DFT results

hydrogen-terminated Ge(001)-2×1 surface, neutral Bi atom on Ge's site, 1.28 nm² supercell | RPBE//r2SCAN+rVV10 (remark: r2SCAN+rVV10 missed its lab check) | segregation energy from the ninth atomic layer to the third atomic layer (between the dimer rows) (negative if favourable) -0.24 eV | segregation energy from the ninth atomic layer to the third atomic layer (under a dimer row) (negative if favourable) -0.04 eV | segregation energy from the ninth atomic layer to the fourth atomic layer (between the dimer rows) (negative if favourable) -0.19 eV | segregation energy from the ninth atomic layer to the fourth atomic layer (under a dimer row) (negative if favourable) 0.06 eV | segregation energy from the ninth atomic layer to the sixth atomic layer (negative if favourable) -0.03 eV | segregation energy from the ninth atomic layer to the top atomic layer, with that site's H gone to the gas as ½ H2 (negative if favourable) -1.64 eV
clean Si0.5Ge0.5(100)-p(2×2) with buckled dimers and adsorbed CHF3, 0.82 intact molecules per nm² | ωB97M-V//r2SCAN+rVV10 (remark: the same calculation in r2SCAN+rVV10 missed its lab check; one random arrangement of the alloy) | adsorption energy (negative if bound) -0.31 eV
monoclinic InGaZnO4 [No. 10], vanadium substituting for Ga, Ga and Zn ordered in rows, charge 0, spin 1, about Cs symmetry, nucleus: In with 6 O at 2.15 to 2.21 Å, 3.63 Å from the atom with the most spin, mean of 2 alike | PBEsol on HSE06 geometries (remark: the isotropic part lacks core polarization) | isotropic ¹¹⁵In hyperfine coupling a 74.0 MHz | axial ¹¹⁵In hyperfine coupling b (A∥ = a + 2b) 1.00 MHz
amorphous InZnO_x (In/Zn = 1/3), Zn atom (bonded to 4 O at 1.98 to 2.08 Å), melt-quench model no. 6, without defects | r2SCAN (remark: such values missed their lab check; a learned potential made the glass) | quadrupole coupling C_Q of ⁶⁷Zn 21.0 MHz | field-gradient asymmetry η 0.63
Ru(tmm)(CO)3 adsorbed on Al/Ru-terminated RuAl(110), tmm: trimethylenemethane | optB88-vdW//rev-vdW-DF2 (remark: the same calculation in rev-vdW-DF2 missed its lab check; a pose with a barely broken bond is lower; some starts fell apart, so it may be short-lived) | adsorption energy (negative if bound) -2.90 eV | formation energy (against Ru(s), CH4(g), H2O(g) and H2(g)) 7.04 eV
gas-phase oxidative addition Ru(Me-amd)2(CO) + N2H4 → Ru(Me-amd)2(NH2)2(CO), Me-amd: N,N'-dimethylacetamidinate | transition-state theory with Eckart tunneling on PW6B95-D3(BJ)//ωB97X-D3(BJ) (remark: the same calculation in ωB97M-V missed its lab check on rates; spin-contaminated; may be far slower at low pressure) | log10 of the rate constant in cm³ molecule⁻¹ s⁻¹ (100 °C, high-pressure limit) -35.5 | log10 of the rate constant in cm³ molecule⁻¹ s⁻¹ (200 °C, high-pressure limit) -31.3 | log10 of the rate constant in cm³ molecule⁻¹ s⁻¹ (300 °C, high-pressure limit) -28.3 | log10 of the rate constant in cm³ molecule⁻¹ s⁻¹ (400 °C, high-pressure limit) -26.1
fluorine-terminated rutile GeO2(110) slab (5.6 on-top and 5.6 bridge-site F per nm²) that has adsorbed 7.5 HF per nm², 1.07 nm² supercell | r2SCAN+rVV10 (remark: a rebuilt layer, which a real surface needn't reach; from a provisional projection; sensitive to the slab's thickness) | mean F-Ge ICOHP (added F bonded to 1 Ge) -7.74 eV | mean F-Ge bond order ICOBI (added F bonded to 1 Ge) 0.66
the gas-phase dissociation SbH2(NEt2)⁻ → SbH(NEt2)⁻ + H | ωB97M-V//ωB97X-D3(BJ) (remark: not checked against measurements; the ion is at best metastable) | dissociation energy at 0 K 1.25 eV
hydroxylated α-Al2O3(0001) surface with 15.3 bridging OH groups per nm², C atom (in a molecule with no bond to the surface; bonded to 2 H, C and Ru; one of 2 alike) of intact adsorbed tricarbonyl(2,3-dimethylbutadiene)ruthenium, areal coverage of 0.73 per square nanometer | r2SCAN on r2SCAN+rVV10 geometries | Bader charge of C (ground state) -0.17 e | Bader charge of C (with the core hole, counting its charge) -1.18 e | adsorbate's gain of Bader electrons with the core hole (which overstates the charge transfer) 0.06
α-quartz SiO2, complex of F in an interstitial position and Zr substituting for Si, charge 0, spin 1/2, about C1 symmetry, nucleus: F with 1 O at 2.05 Å, 1 Zr at 2.07 Å and 1 Si at 2.34 Å, part of the defect, 2.05 Å from the atom with the most spin | HSE06 (remark: in a test radical the isotropic part was over 25% off the all-electron value) | isotropic ¹⁹F hyperfine coupling a 296 MHz | axial ¹⁹F hyperfine coupling b (A∥ = a + 2b) 438 MHz
cubic Al [No. 225], randomly distributed Mg_Al substitutional defects, mean over directions with stationary atoms, 12.0 defects for every 100 sites of the host lattice | r2SCAN + Kubo-Greenwood on PBEsol geometries | residual resistivity 4.2 μΩ cm | residual resistivity per defect concentration 0.35 μΩ cm per % of sites
cubic Co [No. 225], diffusion of interstitial Br, ferromagnetic, on the way Br takes a site of Co and pushes that atom out, at the highest saddle for diffusion in three dimensions, Br next to 12 Co, host Co displaced off the lattice sites | RPBE | Bader charge of Br -0.47 e | Bader volume of Br 16.0 Å³ | magnetic moment of Br 0.11 μB | change in total magnetic moment from the perfect crystal -1.7 μB
amorphous InZnO_x (In/Zn = 1/2), O atom (bonded to 4 Zn; 3.71 Å from the defect) at an O vacancy holding two H (charge +2; as one H on metal and a hydroxyl; the missing O was bonded to 2 In and 1 Zn; nearest metals Zn at 1.9 Å, In at 2.0 Å, In at 2.0 Å, In at 3.2 Å and Zn at 3.9 Å) | HSE06 on r2SCAN geometries (remark: such values missed their lab check; a learned potential made the glass) | quadrupole coupling C_Q of ¹⁷O 2.27 MHz
the reactant complex of the gas-phase protolysis TaBr5 + PH3 → Ta(PH2)Br4 + HBr, singlet | ωB97X-D3(BJ) | entropy at 298 K and 1 bar relative to the separated reactants -150.4 J/(mol K) | total Hirshfeld charge on the first reactant's atoms -0.24 e
pristine β-Si3N4(0001), Zr atom (bonded to 4 N, and to 3 N of the surface) of intact adsorbed Zr(NEtMe)4, areal coverage of 0.67 per square nanometer | r2SCAN ΔSCF on r2SCAN+rVV10 geometries (remark: not checked against measurements; the surface is metastable, as it has a lower form; partly dissociated, with a bond stretched by over 18%; less sure for a transition metal in a compound) | core-level Zr 3d5/2 binding-energy shift (relative to Zr bonded to 4 N in gaseous Zr(NEtMe)4) 1.96 eV | initial-state part of the Zr 3d5/2 shift (relative to Zr bonded to 4 N in gaseous Zr(NEtMe)4) 3.26 eV | final-state (screening) part of the Zr 3d5/2 shift (relative to Zr bonded to 4 N in gaseous Zr(NEtMe)4) -1.30 eV
rhombohedral YOF [No. 166], Ni in an interstitial position | r2SCAN with HSE06 band edges (remark: a lower state may be missing; such peaks were too low in GaN) | emission peak if radiative (electron capture at charge +2) 2.30 eV